First-principles data

compound & symmetry & case & functional & remark & electronic density of states near the Fermi level (within about 0.2 eV) [states/eV per atom] \\
\hline
HgSbTe$_2$(11$\bar{2}$0) slab & P$\bar{6}$m2, no. 187 & film 7.7 angstroms in thickness & DFT-PBE & doubtful & 0.526 \\